Simulation summary

Compound; Space group; Functional; Result
RuNbTa4; P4/mmm; r2SCAN; "interband contribution to ε2 at 3 eV 18; interband contribution to ε2 at 5 eV 16"
C14 Laves phase CaLi2; -; r2SCAN; "interband contribution to ε2 at 3 eV 0.72; interband contribution to ε2 at 5 eV 0.86"
ordered Mg1.5Zn1.5In4; Immm; r2SCAN; "interband contribution to ε2 at 3 eV 7.0; interband contribution to ε2 at 5 eV 1.4"
PtV3C; Imma; r2SCAN; "interband contribution to ε2 at 3 eV 21; interband contribution to ε2 at 5 eV 10"
Al4PdIr3; P4/mmm; r2SCAN; "interband contribution to ε2 at 3 eV 10; interband contribution to ε2 at 5 eV 6.4"
Zn7Ni5Zr; Imm2; r2SCAN; "interband contribution to ε2 at 3 eV 13; interband contribution to ε2 at 5 eV 6.8"
Sn4NiCa; Cmcm; r2SCAN; "interband contribution to ε2 at 3 eV 15; interband contribution to ε2 at 5 eV 6.1"
In5Pd2La4; P2/m; r2SCAN; "interband contribution to ε2 at 3 eV 11; interband contribution to ε2 at 5 eV 7.6"
Y8C3OS4; R-3m; r2SCAN; "interband contribution to ε2 at 3 eV 4.3; interband contribution to ε2 at 5 eV 5.5"
AgMg11Ca; C2/m; r2SCAN; "interband contribution to ε2 at 0.5 eV 140; interband contribution to ε2 at 0.75 eV 65; interband contribution to ε2 at 1 eV 43; interband contribution to ε2 at 1.25 eV 34; interband contribution to ε2 at 1.5 eV 27; interband contribution to ε2 at 2 eV 14"
Bi5Ga2Sr4; P2/m; r²SCAN+rVV10; "interband contribution to ε2 at 0.5 eV 52; interband contribution to ε2 at 0.75 eV 38; interband contribution to ε2 at 1 eV 20; interband contribution to ε2 at 1.25 eV 15; interband contribution to ε2 at 1.5 eV 16; interband contribution to ε2 at 2 eV 14"
Sn2InCu2; C2/c; r2SCAN; "interband contribution to ε2 at 3 eV 7.6; interband contribution to ε2 at 5 eV 4.4"
Y6GeAs3S2; C2/m; r2SCAN; "interband contribution to ε2 at 0.5 eV 7.8; interband contribution to ε2 at 0.75 eV 4.2; interband contribution to ε2 at 1 eV 4.8; interband contribution to ε2 at 1.25 eV 6.7; interband contribution to ε2 at 1.5 eV 7.4; interband contribution to ε2 at 2 eV 6.7"
Au6Pd5Sc; Immm; r2SCAN; "interband contribution to ε2 at 0.5 eV 61; interband contribution to ε2 at 0.75 eV 36; interband contribution to ε2 at 1 eV 26; interband contribution to ε2 at 1.25 eV 24; interband contribution to ε2 at 1.5 eV 24; interband contribution to ε2 at 2 eV 19"
Sc4SiPTe2; P2/m; r2SCAN; "interband contribution to ε2 at 0.5 eV 1.2; interband contribution to ε2 at 0.75 eV 2.6; interband contribution to ε2 at 1 eV 5.1; interband contribution to ε2 at 1.25 eV 9.5; interband contribution to ε2 at 1.5 eV 12; interband contribution to ε2 at 2 eV 12"
ordered YSb0.8P0.2; I4/mmm; r²SCAN+rVV10; "interband contribution to ε2 at 3 eV 10; interband contribution to ε2 at 5 eV 11"